DFT results

Within TM, Al3PAs2 (space group I4/mmm) (remark: doubtful: it includes the strain energy of another functional's geometry) is found to have a formation enthalpy of -0.24 eV atom⁻¹.

Within PET-MAD-S 1.6 (machine-learned potential), RuPdAs (space group P4/nmm) is found to have an average volume per atom of 15.8 Å^3/atom.